Computed values

* rhombohedral BaTiO3 (space group R3m), In on Ti's site: DD-RSH-CAM nearest-neighbour In–O distance, charge state +1 2.11 Å, off-center distance of the In dopant, charge state +1 0.16 Å, nearest-neighbour In–O distance, charge state -1 2.13 Å, off-center distance of the In dopant, charge state -1 0.19 Å
* cubic TiSrO3, In incorporated on the Ti sublattice: r²SCAN nearest-neighbour In–O distance, charge state +1 2.05 Å, off-center distance of the In dopant, charge state +1 0.04 Å